## coincidence interface of RuAl(110) with Ti-terminated TiN(111), 13:21 coincidence cell, rotation angle 11.3°, TiN strained by 1.7% and -1.2%
GGA-PBEsol results
remark: not checked against measurements; an idealized interface
work of cleaving inside the RuAl, leaving its interfacial layer attached: 4.35 J/m²

## clean Si(001)-2x1, reaction Si2H6(g) → Si2H5* + H* (dissociative adsorption; Si2H5 goes to the Ge atom and H to the Si atom) at neighbouring atoms of two dimers in one row (bare Si and bare Ge), 2.36 nm² supercell
transition-state theory on HSE06-D3(BJ)//r2SCAN+rVV10 results
remark: r2SCAN+rVV10 missed its lab check on barriers; a state with two lone dangling bonds may have a lower, spin-polarized form
log10 of the rate constant of crossing the barrier in s⁻¹ (from the adsorbed state, 800 °C): 10.0
log10 of the rate constant of crossing the barrier in s⁻¹ (from the adsorbed state, 1000 °C): 10.4

## AlN(0001), with NH2 on three in four of the top Al atoms and NH3 on the rest, reaction N-H* + MoOF4 → N-MoOF3* + HF, 1.00 nm² cell
r2SCAN+rVV10 results
remark: other bonds change too; the polar slab has an unscreened field
length of the new Mo-N bond in the product: 1.75 Å

## Ne + Hf system (two neutral atoms in free space), lowest-energy state found, with respect to the isolated atoms
scalar-relativistic Hartree-Fock results
remark: not checked against measurements; lacks spin-orbit coupling, which matters here
interaction energy (0.8 Å apart): 192.4 eV
interaction energy (0.9 Å apart): 119.8 eV
interaction energy (1 Å apart): 77.50 eV
interaction energy (1.1 Å apart): 51.05 eV
interaction energy (1.2 Å apart): 33.69 eV
interaction energy (1.3 Å apart): 22.18 eV

## cyclo[CH(O)CH2CHCHCHCHCH2CH] surface species on copper (111)
rev-vdW-DF2 results
net Bader charge on the adsorbate: -0.90 e
work function change on adsorption (one adsorbate per 0.9 nm²): -1.04 eV
highest harmonic wavenumber of the adsorbate: 3028 cm-1

## bond scission in Ta(CH3O)(NH3)* to give Ta(NH3)* and CH3O* on the N-terminated ε-TaN(10-11) slab
harmonic transition-state theory on r2SCAN+rVV10//rev-vdW-DF2 results
remark: the same calculation in rev-vdW-DF2 missed its lab check on barriers
log10 of the forward rate constant in s⁻¹ (200 °C): 0.5
log10 of the forward rate constant in s⁻¹ (300 °C): 2.4
log10 of the forward rate constant in s⁻¹ (400 °C): 3.8
log10 of the backward rate constant in s⁻¹ (300 °C, per site at unit coverages): 3.4

## gallium zinc oxide (amorphous, 2 Ga per 1 Zn), Zn atom (neighbours O at 1.82 and 1.92 Å; H at 1.58 Å; nearest metal Zn at 2.78 Å; 1.58 Å from the defect) at interstitial H (charge -1; as H on metal; nearest metals Zn at 1.6 Å, Zn at 1.7 Å, Zn at 2.4 Å, Zn at 2.8 Å and Ga at 3.5 Å)
r²SCAN results
remark: such values missed their lab check; a learned potential made the glass; usually not the lowest form at this charge; includes a lasting rearrangement of the glass
quadrupole coupling C_Q of ⁶⁷Zn: 56.6 MHz
field-gradient asymmetry η: 0.42

## hydrogenated amorphous Si network (H12Si108) in which 10% of the atoms are H, one N2 molecule, lowest-energy interstitial site of one cell, centre 2.61 Å from the nearest pristine host atom, shortest contact with the host N···H 2.57 Å, static configuration
r2SCAN+rVV10 results
remark: a learned potential made the glass; for the intact gas, which may also react with the glass
Bader charge of the molecule: -0.07 e
bond length in the molecule: 1.114 Å
largest displacement of an atom of the glass: 0.08 Å
strain energy of the glass: 0.01 eV